Computed values

amorphous-phase In₂O₃, O atom (bonded to 3 In at 2.06 to 2.16 Å), defect-free, quenched sample 3 by r2SCAN with semicore states (remark: such values missed their lab check; a learned potential made the glass) -> ¹⁷O NMR quadrupolar coupling parameter C_Q -4.98 MHz
amorphous In-Ga-Zn-O (In:Ga:Zn = 1:3:2), O atom (bonded to 1 In, 2 Ga and 1 Zn; 3.95 Å from the defect) at interstitial H (charge -1; as a hydroxyl; nearest metals Zn at 2.4 Å, In at 2.7 Å, In at 2.8 Å, Ga at 2.8 Å and Ga at 3.0 Å) by HSE06 on r2SCAN geometries (remark: such values missed their lab check; a learned potential made the glass; it may ionize in a larger cell; metals trap two of the electrons, and in HSE06 such forms are almost never as stable as charge +1) -> ¹⁷O NMR quadrupolar coupling parameter C_Q -2.26 MHz
amorphous In-Ga-Zn oxide (In:Ga:Zn = 4:1:1), O atom (bonded to 2 In and 1 Ga at 1.86 to 2.14 Å), defect-free, quenched sample 4 by HSE06 on r2SCAN geometries (remark: such values missed their lab check; a learned potential made the glass) -> ¹⁷O NMR quadrupolar coupling parameter C_Q 5.63 MHz
amorphous In-Ga-Zn oxide (In:Ga:Zn = 3:2:1), O atom (bonded to 2 In and 1 Ga at 1.85 to 2.12 Å), defect-free, quenched sample 2 by LAK on r2SCAN geometries (remark: such values missed their lab check; a learned potential made the glass) -> ¹⁷O NMR quadrupolar coupling parameter C_Q 3.94 MHz
amorphous In-Ga-Zn-O (In:Ga:Zn = 5:1:3), O atom (bonded to 1 In, 1 Ga and 1 Zn; to 2 In, 1 Ga and 1 Zn without the defect; 3.28 Å from the defect) at interstitial H (charge +1; as a hydroxyl; nearest metals Zn at 2.6 Å, In at 2.8 Å, Zn at 2.8 Å, In at 2.9 Å and Ga at 3.0 Å) by HSE06 on r2SCAN geometries (remark: such values missed their lab check; a learned potential made the glass; includes a lasting rearrangement of the glass) -> ¹⁷O NMR quadrupolar coupling parameter C_Q 4.77 MHz
amorphous InGaZnO4, O atom (bonded to 3 In and 1 Zn; 2.46 Å from the defect) at an O vacancy holding one H (charge -1; as H on metal; the missing O was bonded to 2 In and 1 Zn; nearest metals In at 2.0 Å, In at 2.1 Å, Zn at 2.4 Å, Ga at 2.8 Å and Ga at 2.9 Å) by LAK on r2SCAN geometries (remark: such values missed their lab check; a learned potential made the glass; metals trap two of the electrons, and in HSE06 such forms are almost never as stable as charge +1) -> ¹⁷O NMR quadrupolar coupling parameter C_Q -2.55 MHz
a-InGaO (In:Ga = 1:5), O atom (bonded to 3 Ga at 1.86 to 2.18 Å), defect-free, quenched sample 2 by r2SCAN with semicore states (remark: such values missed their lab check; a learned potential made the glass) -> ¹⁷O NMR quadrupolar coupling parameter C_Q 4.89 MHz
amorphous In-Ga-Zn oxide (In:Ga:Zn = 2:1:1), O atom (bonded to 2 In and 1 Ga; 3.73 Å from the defect) at an O vacancy (charge 0; the missing O was bonded to 2 In and 1 Ga; nearest metals Ga at 1.6 Å, In at 1.9 Å, In at 2.6 Å, Zn at 2.7 Å and Zn at 2.9 Å) by r²SCAN (remark: such values missed their lab check; a learned potential made the glass) -> ¹⁷O NMR quadrupolar coupling parameter C_Q 5.98 MHz, asymmetry η_Q of the quadrupole coupling tensor 0.49
a-InGaO (In:Ga = 2:1), O atom (bonded to 2 In and 1 Ga; 2.66 Å from the defect) at interstitial H (charge +1; as a hydroxyl; nearest metals In at 2.6 Å, In at 2.6 Å, In at 2.9 Å, In at 3.2 Å and Ga at 3.4 Å) by LAK on r2SCAN geometries (remark: such values missed their lab check; a learned potential made the glass) -> ¹⁷O NMR quadrupolar coupling parameter C_Q 4.18 MHz
amorphous In-Ga-Zn-O (In:Ga:Zn = 1:1:2), O atom (bonded to 1 In, 1 Ga and 2 Zn; 3.15 Å from the defect) at interstitial H (charge -1; as H on metal; nearest metals Zn at 1.7 Å, Zn at 1.7 Å, Zn at 2.7 Å, In at 2.9 Å and Zn at 3.0 Å) by r²SCAN (remark: such values missed their lab check; a learned potential made the glass; usually not the lowest form at this charge) -> ¹⁷O NMR quadrupolar coupling parameter C_Q -4.27 MHz, asymmetry η_Q of the quadrupole coupling tensor 0.57
a-InZnO (In:Zn = 2:1), O atom (bonded to 4 In; 2.71 Å from the defect) at an O vacancy holding one H (charge +1; as H on metal; the missing O was bonded to 4 In; nearest metals In at 2.1 Å, In at 2.2 Å, In at 2.6 Å, In at 3.0 Å and In at 3.5 Å) by r²SCAN (remark: such values missed their lab check; a learned potential made the glass) -> ¹⁷O NMR quadrupolar coupling parameter C_Q -2.18 MHz, asymmetry η_Q of the quadrupole coupling tensor 0.26
amorphous In-Ga-Zn-O (In:Ga:Zn = 1:2:1), O atom (bonded to 3 Ga; 3.10 Å from the defect) at an O vacancy holding one H (charge -1; as H on metal; the missing O was bonded to 1 In, 1 Ga and 1 Zn; nearest metals Ga at 1.7 Å, In at 2.1 Å, Zn at 2.5 Å, Ga at 2.9 Å and Ga at 3.1 Å) by LAK on r2SCAN geometries (remark: such values missed their lab check; a learned potential made the glass; it may ionize in a larger cell; metals trap two of the electrons, and in HSE06 such forms are almost never as stable as charge +1) -> ¹⁷O NMR quadrupolar coupling parameter C_Q 4.16 MHz